Calculated properties

strontium indium oxide Sr3InO in Pm-3m, at the lattice parameters of Ba3InO by DFT (PBEsol) => electronic DOS in a window of about ±0.2 eV centered on the Fermi energy 0.864 states/eV per atom, Drude plasma energy ħω_p averaged over directions 2.898 eV, directionally averaged resistivity–mean free path product 22.37 10⁻¹⁶ Ω m²